| formula | space group | system | theory | remark | result |
|---|---|---|---|---|---|
| Ti2WTaC4 | R3m | - | r2SCAN+SOC | - | density of states within about 0.2 eV of the Fermi energy 0.329 states/eV per atom |
| K4Pb2BiSb3 | Cm | - | PET-MAD-S 1.6 (machine-learned potential) | - | ΔEf -0.38 eV/atom |
| CoBiS | Pmn21 | - | r2SCAN meta-GGA | - | softest optical mode frequency at q = 0 (negative if unstable) 86.50 cm⁻¹ |
| Ru2ZnB2 | P4/mbm | - | DFT (PBEsol) | - | ΔEf -0.20 eV/atom |
| MnGa2S4 | I-4 | -1.5% biaxial strain in the (001) plane | r2SCAN meta-GGA | - | max. atomic spin moment ms 4.334 μ_B; E_strained − E_unstrained 1.632 meV per atom; average in-plane normal stress (+ tensile, − compressive) -0.815 GPa |
| PbBaS2 | Pm | - | PET-MAD-S 1.6 (machine-learned potential) | - | VRH shear modulus G 16.60 GPa; modulus of elasticity (Hill average) 42.97 GPa; Poisson's ratio νH in the Hill approximation 0.295; aggregate compressional wave velocity VP 3.224 km s⁻¹; vt (polycrystal) 1.740 km s⁻¹; Debye temperature from elastic wave velocities 184.2 K |
| Sc3In3Sn2GeAl3 | P-1 | - | r2SCAN+SOC | doubtful: it includes the strain energy of another functional's geometry | mixing energy relative to ScInSnAl and ScInGeAl in the Pmmm structure 5.102 meV per atom |
| La2SeO5 | Aem2 | at 4 GPa | r2SCAN meta-GGA | - | softest optical mode frequency at q = 0 (negative if unstable) 25.64 cm⁻¹; average high-frequency dielectric constant 3.855; long-wavelength index of refraction (isotropic average) 1.963 |
| ordered Ga0.2Al0.8P | I-4 | - | DFT (PBEsol) | - | average high-frequency dielectric constant 8.730; long-wavelength index of refraction (isotropic average) 2.955 |
| InTlCaBrCl3 | Cm | - | DFT-LDA | doubtful: it relaxed to a cell whose proportions differ from the given one's by over 8% | average volume per atom 27.1 A^3/atom |
| MgPb2SnTe4 | P2/m | - | HSE06 hybrid DFT | - | average volume per atom 31.8 A^3/atom |
| Al7CdLa2 | P4mm | - | DFT (PBEsol) | - | average volume per atom 21.2 A^3/atom |